Simulation summary

HSE run on 4H-silicon carbide (space group P6₃mc), V_Si center, 4H polytype, charge -1, spin 3/2, on the hexagonal site of Si, about C3v symmetry, nucleus: Si with 4 C at 1.88 to 1.89 Å, 4.74 Å from the atom with the most spin, mean of 3 alike (remark: the isotropic part lacks core polarization) finished: ²⁹Si HFC Axx (principal value of smallest magnitude) = 0.48 MHz, ²⁹Si A-tensor principal component of second-largest magnitude = 0.63 MHz, largest-magnitude principal value of the ²⁹Si hyperfine tensor = 0.71 MHz
HSE run on beta-silicon nitride (space group P6₃/m), O_N–B_Si complex, charge -1, spin 1/2, on the N site with 3 Si at a mean 1.74 Å, about C1 symmetry, nucleus: Si with 4 N at 1.72 to 1.76 Å, 3.1 Å from the atom with the most spin (remark: this charge is never the stable one; the isotropic part lacks core polarization) finished: ²⁹Si HFC Axx (principal value of smallest magnitude) = -84.2 MHz, ²⁹Si A-tensor principal component of second-largest magnitude = -84.4 MHz, largest-magnitude principal value of the ²⁹Si hyperfine tensor = -96.1 MHz
HSE run on Si (silicon), Fᵢ–As_Si complex, charge +1, spin 1/2, about Cs symmetry, nucleus: Si with 4 Si at 2.34 to 2.35 Å, 5.59 Å from the atom with the most spin (remark: this charge is never the stable one; probably depends on the cell's size; the isotropic part lacks core polarization) finished: ²⁹Si HFC Axx (principal value of smallest magnitude) = -18.4 MHz, ²⁹Si A-tensor principal component of second-largest magnitude = -18.6 MHz, largest-magnitude principal value of the ²⁹Si hyperfine tensor = -22.0 MHz
HSE run on zincblende Si₀.₅Ge₀.₅, Hᵢ–V_Si complex, an ordered alloy, charge -2, spin 1/2, about Cs symmetry, nucleus: Si with 4 Ge at 2.40 Å, 6.22 Å from the atom with the most spin, mean of 2 alike (remark: the isotropic part lacks core polarization) finished: ²⁹Si HFC Axx (principal value of smallest magnitude) = -5.34 MHz, ²⁹Si A-tensor principal component of second-largest magnitude = -5.63 MHz, largest-magnitude principal value of the ²⁹Si hyperfine tensor = -8.44 MHz
HSE run on α-quartz silica (space group P3₂21), N_O–As_Si complex, charge -1, spin 1/2, about C1 symmetry, nucleus: Si with 4 O at 1.60 to 1.63 Å, 3.08 Å from the atom with the most spin (remark: this charge is never the stable one; the isotropic part lacks core polarization) finished: ²⁹Si HFC Axx (principal value of smallest magnitude) = 9.68 MHz, ²⁹Si A-tensor principal component of second-largest magnitude = 11.7 MHz, largest-magnitude principal value of the ²⁹Si hyperfine tensor = 12.7 MHz